Calculated properties

HSE06 hybrid DFT predicts that Ga4B3As7 [R3, No. 146] has a formation energy of -0.19 eV per atom. DFT (PBEsol) predicts that CuSnBi [Fddd] has a formation energy of 0.09 eV per atom.